DFT results

W (Im-3m, #229), Y_W by PBEsol + defect scattering theory (remark: spin-orbit coupling would change it) => residual resistivity per atomic percent in the dilute limit 3.82 μΩ cm per at.%
the third transition state in the aqueous cleavage of the Si-F bond of Si(OSiH3)3-F (a cluster model of fluorinated SiO2) by water, 3 further explicit waters, in pure water, associative path; at this point: H transfer by ωB97M-V/SMD//B3LYP-D4 => Wiberg bond index of the Si–F bond to the leaving group 0.50, intrinsic atomic orbital (IAO) charge on the Si center 1.91 e, IAO partial charge of the leaving fluorine atom -0.64 e
Si dangling bond (three C back bonds) near the interface of SiO2 with the polar faces of 4H-SiC, 0.8 Å into the 4H-SiC from interface 1, the Si face, (0001), of 4H-SiC against SiO2, total charge 0, reaction: Si-Cl + H2O → Si-OH + HCl by HSE06 (remark: one path at one site in one model; an end point may not be fully relaxed; not checked against measurements) => forward barrier height 1.69 eV, reverse barrier 1.92 eV, energy change of the reaction (products minus reactants) -0.23 eV
an isolated pair of neutral Cr and Kr atoms, lowest electronic state found, relative to the separate atoms by scalar-relativistic LDA (remark: not checked against measurements) => interaction potential at an internuclear distance of 1.2 Å 51.16 eV, interaction potential at an internuclear distance of 1.3 Å 33.82 eV, interaction potential at an internuclear distance of 1.4 Å 22.47 eV, interaction potential at an internuclear distance of 1.5 Å 14.93 eV, interaction potential at an internuclear distance of 1.6 Å 9.895 eV, interaction potential at an internuclear distance of 1.8 Å 4.379 eV
bare Mo(110), O atom (in ClMoO2; bonded to Mo, and to 3 Mo of the surface; one of 2 alike) of reacted MoO2Cl2 (split into ClMo (on Mo), 2 × O (on Mo) and Cl (on Mo)), coverage 0.89 per nm² by r²SCAN ΔSCF on r²SCAN+rVV10 geometries (remark: its lab check passed, but had no case like this; other products may be lower) => O 1s core-electron binding energy (CEBE) from EF on a scale anchored to one measured line 530.48 eV
Si3N4 (amorphous, 4.3 NH2 + 4.3 NH per nm²), O atom (in C9H10O2Ru; bonded to C, and to Si of the surface) of reacted RuCpEt(CO)2 (inserted into a surface Si-N bond), coverage 0.86 per nm² by r²SCAN on r²SCAN+rVV10 geometries (remark: one small patch, and a learned potential made the glass; the surface is metastable, as it has a lower form; other products may be lower) => ground-state Bader charge of O -1.42 e, Bader charge on core-ionised O, counting the hole's positive charge -0.84 e, ΔN_Bader of the adsorbate (core-hole state minus ground state, overestimates charge transfer) 0.24
gaseous SnCl3I, name: trichloroiodotin by ωB97M-V//ωB97X-D3(BJ) (remark: not checked against measurements; probably a little low, as the bonds to iodine come out too short) => vertical electron affinity (VEA) 1.42 eV, vertical detachment energy of the anion 3.55 eV
aqueous cleavage of the Si-O bond of Si(C2H5)(OH)2-OSiH3 (a cluster model of a low-k film or a silane's monolayer) by water, 3 further explicit waters, in pure water, associative path by PBE0-D3(BJ)/SMD//B3LYP-D4 (remark: this method missed its lab check) => Gibbs free energy barrier at 25 °C (largest rise from the reactants or any preceding minimum) 105.1 kJ/mol, log10 of the Eyring rate constant per bond (s⁻¹) in pure water at 25 °C -5.6
amorphous TiO2 with 4.1 OH per nm², reaction Hf(NO3)4 → Hf(NO3)3* + NO3*, 1.46 nm² cell by r²SCAN+rVV10 (remark: not checked against measurements; one patch of a glass that a learned potential made) => reaction energy with the products still adsorbed and the surface annealed, referenced to the separated reactants -1.74 eV
α-cristobalite SiO2(101) with 4.9 single Si-OH groups per nm², etch step (*O)3SiF + H2O(g) → (*O)2SiF(OH) + *OH (H2O breaking the Si-O back bond), 1.63 nm² cell by r²SCAN+rVV10 => ΔE_ZPE for the barrier measured from the adsorbed state -0.10 eV, zero-point contribution to the energy of the transition state above the separated reactants 0.00 eV, ΔZPE_ads (before reaction) 0.1 eV, zero-point vibrational energy correction to the reaction energy, separated reactants to product 0.10 eV
the gas-phase reaction [CrO2Cl2]2 → 2 CrO2Cl2 by CCSD(T)//PBE0-D3(BJ) (remark: not checked against measurements; the program warned about an electronic state; the dimer is a loose pair) => dissociation enthalpy at 298 K 11.3 kJ/mol
gas-phase dissociative ionization e⁻ + BMe2(OMe) → BMe(OMe) + CH3⁺ + 2 e⁻ by r²SCAN-D4//ωB97X-D3(BJ) (remark: not checked against measurements) => 0 K thermochemical limit for the reaction 14.18 eV
WC (P-6m2), randomly placed H atoms on C sites, 5.9 per 100 lattice sites, or 12% of the C sites, atoms at rest, averaged over directions by r²SCAN + Kubo-Greenwood on PBEsol geometries (remark: not checked against measurements; the extrapolation to zero broadening is over 20% unsure) => ρ_res 112 micro-ohm cm, residual electrical resistivity normalized by defect concentration 19 μΩ cm per % of sites
isolated Si⁰–Ir⁰ atom pair, lowest electronic state found, relative to the separate atoms by scalar-relativistic Hartree-Fock (remark: not checked against measurements; lacks spin-orbit coupling, which matters here) => interaction potential at an internuclear distance of 1.5 Å 10.18 eV, interaction potential at an internuclear distance of 1.6 Å 5.540 eV, interaction potential at an internuclear distance of 1.8 Å 0.446 eV, interaction potential at an internuclear distance of 2 Å -1.226 eV
ZnGaInO4 (P2/m, #10), Mn_Ga, Ga and Zn ordered in rows, charge 0, spin 2, about Cs symmetry, nucleus: In with 6 O at 2.14 to 2.25 Å, 3.63 Å from the atom with the most spin, mean of 2 alike by PBEsol on HSE06 geometries (remark: the sign means little, as η is near 1) => NQCC of ¹¹⁵In -153 MHz
aqueous [Cu(CH4N2S)(H2O)3]⁺, tetrahedral, singlet, ligand bound by 1 S; ligand, in any protonation state: thiourea by B3LYP-D4/C-PCM with 12 explicit outer waters => Cu–S(ligand) distance (mean) 2.234 Å, average Cu–Ow bond distance 2.199 Å, count of donated hydrogen bonds to outer-sphere water 6, no. of H-bonds accepted from outer H₂O 3
bare Si(001)-2×1 surface, reaction AsH3(g) → AsH2* + H* (dissociative adsorption) at neighbouring atoms of two dimers in one row (bare Ge and bare Ge), 2.36 nm² cell by RPBE//r²SCAN+rVV10 (remark: not checked against measurements) => adsorption energy before reaction (negative if bound) -0.28 eV
amorphous In-Ga-Zn oxide (In:Ga:Zn = 4:2:3), O atom (bonded to 2 In, 1 Ga and 1 Zn; 3.23 Å from the defect) at interstitial H (charge +1; as a hydroxyl; nearest metals Zn at 2.3 Å, In at 2.6 Å, In at 2.6 Å, Zn at 2.6 Å and In at 3.0 Å) by HSE06 on r²SCAN geometries (remark: such values missed their lab check; a learned potential made the glass; the structure isn't a minimum in HSE06; includes a lasting rearrangement of the glass) => ¹⁷O quadrupole coupling constant (C_Q) -3.84 MHz
gas-phase reaction e + VO(OH) → V(OH) + O⁺ + 2e by r²SCAN-D4//ωB97X-D3(BJ) (remark: not checked against measurements) => 0 K thermochemical limit for the reaction 20.11 eV
a perfect crystal of fcc Cu, pulled normal to (113) at 0 K with the lateral lattice held and no shear, in its smallest cell, which allows no slip, tension positive by r2SCAN => tensile stress at 0% strain 0.1 GPa, tensile stress at 3% strain 6.0 GPa, tensile stress at 6% strain 10.7 GPa, tensile stress at 9% strain 14.6 GPa, tensile stress at 12% strain 17.5 GPa, tensile stress at 15% strain 19.8 GPa
SiH2Cl2 adsorbed on Si-terminated ZrSi2(021) (axes c < a < b) by optB88-vdW//rev-vdW-DF2 (remark: the same calculation in rev-vdW-DF2 missed its lab check on binding energies) => ΔG_ads (harmonic approximation, 200 °C, 10 Pa) 0.70 eV, ΔG_ads (harmonic approximation, 300 °C, 10 Pa) 0.94 eV, ΔG_ads (harmonic approximation, 400 °C, 10 Pa) 1.18 eV
2H-WS2 (P63/mmc) with V on 2% of the W sites (3.7×10²⁰ cm⁻³), bulk layered crystal, periodic array of neutral dopants, at the undoped r2SCAN+rVV10 lattice, no spin-orbit coupling by LAK on r²SCAN+rVV10 geometries (remark: the same calculation in HSE06 missed its lab check) => hole optical mass from rigid-band filling of the pure host to the same carrier concentration 0.692 m₀, rigid-band unscreened plasma energy of the pristine host at equal hole density 0.856 eV
Si2ON2 (Cmc21), interstitial Pd by DD-RSH-CAM (remark: a lower state may be missing; a charge may not be stable; a further charge may be stable; the carriers may be the host's own; this method missed its lab check) => lowest stable defect charge state -4 e
the gas-phase dissociation Ga(NEtMe)3 → Ga(NEtMe)2 + NEtMe by r²SCAN-D4//ωB97X-D3(BJ) (remark: not checked against measurements) => dissociation energy at 0 K 2.80 eV
amorphous oxide with a metal composition of In:Ga:Zn = 2:3:1, H atom (of a hydroxyl; nearest O at 0.979 and 1.96 Å; its O has Ga at 1.91 Å (which has 5 O), In at 2.16 Å (6 O)) at interstitial H (charge +1; as a hydroxyl; nearest metals Ga at 2.4 Å, Ga at 2.7 Å, In at 2.7 Å, Zn at 2.8 Å and Ga at 2.9 Å) by LAK on r²SCAN geometries (remark: such values missed their lab check, which had only other elements; a learned potential made the glass) => ²H quadrupole coupling constant C_Q 0.251 MHz, quadrupolar asymmetry parameter ηQ 0.09
polar orthorhombic (Pca21) Hf0.5Zr0.5O2 with Se on 3.12% of the anion sites, stress-free, one quasi-random Hf16Zr16O62Se2 cell by r²SCAN+rVV10 => effective coordination number of Se 3.9, average bond length of Se 2.608 Å
wurtzite GaN (P6_3mc, #186), Mn_Ga, in its lowest form at each charge by HSE06 (remark: not checked against measurements) => ΔEf (q = -1, EF = E_VBM) at a hydrostatic volume change ΔV/V0 = -1.5% 83 meV, ΔEf (q = -1, EF = E_VBM) at a hydrostatic volume change ΔV/V0 = +1.5% -84 meV, change in defect formation energy at -2% biaxial strain in the (001) plane for charge state -1, with the Fermi level at the VBM 93 meV, change in defect formation energy at +2% biaxial strain in the (001) plane for charge state -1, with the Fermi level at the VBM -269 meV, change in defect formation energy at -1% strain under uniaxial stress along [100] for charge state -1, most favorable orientation, Fermi level at the VBM -20 meV, change in defect formation energy at +1% strain under uniaxial stress along [100] for charge state -1, most favorable orientation, Fermi level at the VBM -58 meV
transition state for the insertion reaction SiF4 + SiH2 → SiH2FSiF3 in the gas phase, singlet path by ωB97X-D3(BJ) => breaking silicon–fluorine bond distance 1.67 Å, bond order (Mayer) of the Si–F bond undergoing cleavage 0.86, Si–Si distance of the bond being formed 2.58 Å, Mayer bond order (MBO) of the Si–Si bond being formed 0.51, interatomic distance R(Si-F) of the incipient bond 2.14 Å, Mayer bond order (MBO) of the Si–F bond being formed 0.28
V3CP (Cmcm, #63), r2SCAN structure, axes a < c < b by LAK => ρ₀λ product along a (constant mean free path approximation) 10.5 ×10⁻¹⁶ Ω m², resistivity–mean free path product for transport along b, constant-λ approximation 20.9 ×10⁻¹⁶ Ω m², (ρ₀λ)_c, constant mean free path 8.46 ×10⁻¹⁶ Ω m², product of bulk resistivity and electron mean free path ρ0λ (constant λ, conductivity averaged over directions) 11.5 ×10⁻¹⁶ Ω m²
substrate-free Hf0.5Zr0.5O2 film with a thickness of 8 cation layers, cut parallel to the (110) plane of the polar Pca21 crystal, polar axis c, Hf and Zr in alternate planes, with 1 × (3 O replaced by 2 N) on each face per 37 Å² cell by r²SCAN+rVV10 (remark: not checked against measurements) => average Bader charge per cation in cation layer 7 from the higher-E_vac surface 2.58 e, average Bader charge per cation in cation layer 8 from the higher-E_vac surface 2.44 e
short-circuited capacitor of tetragonal P4mm KNbO3(001) with Ir-terminated IrAl(001) electrodes, 17 cation planes thick, ending in NbO2, CsCl-type IrAl strained to fit the film, abrupt single-domain model by LDA on r²SCAN+rVV10 geometries (remark: not checked against measurements; the electrode is strained by up to 6.1%; sensitive to the k-mesh; carriers spilled into the film in r2SCAN+rVV10, so barriers and fields reflect a pinned band edge, not the interface) => out-of-plane electric field in the film (negative when opposite to the polarization) -1.8 MV/cm
wurtzite AlN co-doped with Ca on 4.17% of cation sites and O on 4.17% of anion sites, stress-free, one quasi-random Al46Ca2N46O2 cell, uniform polarization reversal through the layered hexagonal structure by HSE06 on r²SCAN+rVV10 geometries => calculated bandgap (at the transition state) 4.39 eV